Calculations on a neutral N atom on C's site in clean diamond(001)-2×1 (1.01 nm² cell) with HSE06-D3(BJ)//r2SCAN+rVV10 (remark: r2SCAN+rVV10 missed its lab check; a carrier lies partly on the slab's underside; includes a rearrangement of the surface; its electronic state is in doubt; the reference's carrier lies at the surface, so it depends on that one's depth) yield an E(top layer) − E(layer 9) of -4.10 eV, a layer-9-to-layer-2 segregation energy, negative values favour segregation of -1.43 eV, a ΔE(9→3) between dimer rows, negative when favorable of -0.52 eV, a segregation energy to the 4th atomic layer from the 9th, between the dimer rows (negative = energetically favored) of -0.53 eV, a layer-9-to-layer-4 segregation energy, beneath-dimer-row position, negative values favour segregation of -1.21 eV and an energy change on moving the atom from the ninth to the sixth layer of -0.37 eV.